## Pt2Se3Te (space group P-3m1), neutral Se vacancy (site 2 of 3), 36-atom cell, from the pure elements
PET-OMAD-S (machine-learned potential) results
remark: doubtful: it includes the strain energy of another functional's geometry
defect formation energy: 1.99 eV

## ordered ZnS0.5Se0.5 (space group #156), O_i^{×}, pure-element reservoirs, 36-atom supercell
PW91 results
remark: doubtful: it includes the strain energy of another functional's geometry
defect formation energy: 0.26 eV